1. orthorhombic C3H7NO2Se (space group P212121): HSE12s (remark: doubtful) hole eff. mass (directional harmonic avg.) 6.636 m0